DFT results

| Crystal | Space group | Case | Method | Remark | Result |
|---|---|---|---|---|---|
| Zn₂TaN₃ | Cmc2₁ | - | HISS | - | calculated smallest direct gap 4.211 eV |
| CaSiN2 | Pna21 | P substituting for N (site 1 of 2), 1 in 16 | SevenNet-l3i5+D3(BJ) (machine-learned potential) | - | substitution energy 2.75 eV |
| HfTaV2Ge2 | P4mm | Zr substituting for Hf, 1 in 4 | DFT (LDA) | doubtful: it includes the strain energy of another functional's geometry | substitution energy -0.11 eV |
| URuB₄ | Cmmm | (010) surface, film 9.3 angstroms in thickness | DFT (PBEsol) | - | density of states within about 0.2 eV of the Fermi level 1.022 states/eV per atom |